Computed values

crystal & case & method & remark & energy of the transition state relative to the neutral dangling bond alone, H2 in the gas and a hole at the valence edge of 4H-SiC [eV] \\
\hline
C dangling bond back-bonded to three Si atoms near the Al$_2$O$_3$/4H-SiC(0001) interface & 1.0 Å into the 4H-SiC from interface 2, the C face, (000-1), of 4H-SiC against Al2O3, total charge +1, reaction: among the atoms of C-H + H on an anion, a step that breaks C-H, O-Al and O-H and forms C-H, O-H and Al-O & HISS & one path at one site in one model; a more direct path may be much lower; not checked against measurements & -1.37 \\